Simulation summary

perovskite-phase CaGeO3, stress-free, space group Pnma by r2SCAN+rVV10 (remark: not checked against measurements) → effective coordination number of Ge 6, largest displacement of Ge from its ideal site 0.00 Å, largest displacement of O from its ideal site 0.38 Å
the reaction SiH2Cl2* → SiHCl2* + H* on Si-terminated CoSi2(111) precovered with 5.4 SiCl per nm², 1.12 nm² cell by harmonic transition-state theory on RPBE//rev-vdW-DF2 → log10 of the backward rate constant in s⁻¹ (300 °C, per site at unit coverages) 5.0, log10 of the reaction probability per collision from the gas (300 °C, if the layer doesn't block it) -15.2
amorphous SiO2 with 4.1 OH per nm², etch step (*O)3Si(OH) + HCl(g) → (*O)2SiCl(OH) + *OH (HCl breaking the Si-O back bond), at a site where one Si atom starts bonded to O at 1.60, O at 1.63, O at 1.64, O at 1.64 Å, 1.45 nm² cell by r2SCAN+rVV10 (remark: this method missed its lab check on barriers; one patch of a glass that a learned potential made; one site of one small amorphous model; the surface is metastable, as it has a lower form) → activation barrier (from the adsorbed state) 1.37 eV, transition-state energy (relative to the separated reactants) 1.01 eV, reverse barrier 1.55 eV
clean monoclinic HfO2(001) slab, surface Hf atom (bonded to 6 O, and to Cl of the adsorbate; 0.6 Å below the adsorbate-free surface's top heavy atom) beside intact adsorbed MoO2Cl2, coverage 0.95 per nm² by HSE06 ΔSCF on r2SCAN+rVV10 geometries (remark: its lab check passed, but had no case like this; the surface is metastable, as it has a lower form; partly dissociated, with a bond stretched by over 18%; at best metastable, as a reacted form is lower; a bond of the surface opens; less sure for a transition metal in a compound) → core-level Hf 4f7/2 binding-energy shift (relative to the substrate's own line) 0.08 eV
Si(111) surface with each topmost Si atom bonded to one H atom, etch step (*Si)GeF3 + HCl(g) → *SiH + GeClF3(g) (HCl breaking the last Ge-Si back bond), 1.15 nm² cell by transition-state theory on r2SCAN+rVV10 (remark: this method missed its lab check on barriers; a lower path may exist) → log10 of the rate of crossing the barrier in s⁻¹ (from the gas at 1 Torr, per free site, 25 °C) -24.7, log10 of the rate of crossing the barrier in s⁻¹ (from the gas at 1 Torr, per free site, 250 °C) -13.0, log10 of the rate of crossing the barrier in s⁻¹ (from the gas at 1 Torr, per free site, 600 °C) -6.6, log10 of the rate constant of crossing the barrier in s⁻¹ (from the adsorbed state, 25 °C) -19.3, log10 of the rate constant of crossing the barrier in s⁻¹ (from the adsorbed state, 250 °C) -6.1
a-InGaZnO4 at a low density of 5.24 g/cm³, nearest metal to an H on metal at an O vacancy holding two H (charge +2) by LAK ΔSCF on r2SCAN geometries (remark: not checked against measurements; a learned potential made the glass; some sites include a lasting rearrangement of the glass) → scatter (1σ) of the core-level Ga 2p binding-energy shift (over 6 sites where that is Ga) 0.13 eV
Ru(0001), with a full layer of H in fcc hollows, HfCl4 adsorbed, 1.01 nm² cell by transition-state theory on optB88-vdW//r2SCAN+rVV10 (remark: not checked against measurements; another reaction may be faster) → Arrhenius activation energy of molecular desorption (250 °C) 0.43 eV, log10 of the rate constant of molecular desorption in s⁻¹ (150 °C) 10.9, log10 of the rate constant of molecular desorption in s⁻¹ (250 °C) 11.9, log10 of the rate constant of molecular desorption in s⁻¹ (350 °C) 12.6, log10 of the rate constant of molecular desorption in s⁻¹ (450 °C) 13.0
Li + Be system (two neutral atoms in free space), lowest electronic state found by scalar-relativistic r2SCAN → energy of the next electron configuration found above the lowest (0.1 Å apart) 0.12 eV, energy of the next electron configuration found above the lowest (0.2 Å apart) 0.56 eV, energy of the next electron configuration found above the lowest (0.3 Å apart) 0.41 eV, energy of the next electron configuration found above the lowest (0.35 Å apart) 0.71 eV, energy of the next electron configuration found above the lowest (0.4 Å apart) 0.93 eV, energy of the next electron configuration found above the lowest (1 Å apart) 0.79 eV
gas-phase dissociative ionization e⁻ + BH2Me → BHMe⁺ + H + 2 e⁻ by r2SCAN-D4//ωB97X-D3(BJ) (remark: not checked against measurements) → thermochemical threshold energy at 0 K 11.35 eV
β-Si3N4 (P63/m), N on Si's site, charge -3, atom: Si with 5 N at 1.70 to 1.89 Å, 1.9 Å from the defect by r2SCAN ΔSCF (remark: such values missed their lab check; the frozen core may make Si's shifts 10 to 20% too large) → core-level Si 2p binding-energy shift (relative to the perfect crystal) -2.08 eV, initial-state part of the Si 2p shift (relative to the perfect crystal) -1.95 eV, final-state (screening) part of the Si 2p shift (relative to the perfect crystal) -0.13 eV
boron nitride (BN) (F-43m), shear displacement of 1/2[1-10] across the (111) slip plane, in the shuffle set, with 10×10²⁰ free holes per cm³ by r2SCAN meta-GGA (remark: not checked against measurements) → unstable stacking fault energy (relaxed only along the normal) 7234 mJ/m², fraction of the slip at the energy's maximum (relaxed only along the normal) 0.5, greatest restoring stress (relaxed only along the normal) 92.95 GPa
Mo(CH2CHCHCH)(ads) on Mo(110) by optB88-vdW//rev-vdW-DF2 (remark: the same calculation in rev-vdW-DF2 missed its lab check) → formation energy (against Mo(s), CH4(g) and H2(g)) 3.40 eV
H2 adsorbed on Al/Ni-terminated NiAl(110) precovered with 8.5 CH3 per nm², 0.94 nm² cell by r2SCAN+rVV10//rev-vdW-DF2 (remark: the same calculation in rev-vdW-DF2 missed its lab check on clean surfaces) → adsorption energy (negative if bound) -0.05 eV, change in adsorption energy from the clean surface (positive if weaker) -0.01 eV
rutile stannic oxide (P42/mnm), Vac_Sn-Vac_O pair, charge -1, spin 1/2, about C1 symmetry, nucleus: Sn with 6 O at 2.02 to 2.08 Å, 2.07 Å from the atom with the most spin by HSE06 hybrid DFT → net spin on the atom (in its Voronoi cell) -0.007 electrons, net s spin on the atom (in its PAW sphere) -0.005 electrons, net p spin on the atom (in its PAW sphere) -0.008 electrons, net d spin on the atom (in its PAW sphere) -0.001 electrons, net f spin on the atom (in its PAW sphere) 0.003 electrons
gas-phase oxidative addition of SiH4 to [Ir(acac)(cod)] to give [IrH(SiH3)(acac)(cod)], acac: acetylacetonate, cod: 1,5-cyclooctadiene by transition-state theory with Eckart tunneling on ωB97M-V//ωB97X-D3(BJ) (remark: this method missed its lab check on rates; may be far slower at low pressure) → log10 of the reaction probability per collision (100 °C, high-pressure limit) -8.3, log10 of the reaction probability per collision (200 °C, high-pressure limit) -7.5, log10 of the reaction probability per collision (300 °C, high-pressure limit) -7.0, log10 of the reaction probability per collision (400 °C, high-pressure limit) -6.6
copper dialuminide (CuAl2) (I4/mcm), Cl_i center, most stable site, Cl next to 4 Al by r2SCAN meta-GGA → Bader charge of Cl -1.19 e, Bader volume of Cl 20.3 Å³
amorphous Al2O3 with 7.2×10¹⁴ OH/cm², reaction O-H* + MoO2Cl2 → O-MoO2Cl* + HCl at a full inhibitor layer of butylamine (bound by BuNH2 + OH* → C4H10N* + H2O; 3.6 per nm²), less one molecule per cell,, 1.11 nm² cell by r2SCAN+rVV10 (remark: an unconfirmed saddle; one patch of a glass that a learned potential made; the slab has a lower form) → reacting H-Cl distance at the transition state 1.45 Å, reacting Mo-O distance at the transition state 1.95 Å, reacting O-H distance at the transition state 1.34 Å, reacting Mo-Cl distance at the transition state 3.01 Å
reaction of [Co(H2O)6]²⁺ with C2H2O2S²⁻ in water to give [Co(C2H2O2S)(H2O)4] and 2 H2O, ligand, in any protonation state: thioglycolate by ωB97M-V/SMD//B3LYP-D4 with 12 explicit outer waters (remark: this method missed its lab check; the method's mean absolute error on like measurements is 1.8 log units) → log10 of the binding constant at 25 °C 9.3, standard Gibbs energy of reaction at 25 °C -53.1 kJ/mol
unmodified tantalum (110), ordered monolayer of the phosphonic acid C8H19O3P (R-PO(OH)2 → RPO3H* + ½ H2, R = octyl), 3.72 molecules per nm², 2 per cell by r2SCAN+rVV10 on rev-vdW-DF2 geometries (remark: not checked against measurements) → reaction energy per molecule (from the uncoated surface and the gas, negative if favourable) -3.77 eV, work function of the uncoated surface 5.00 eV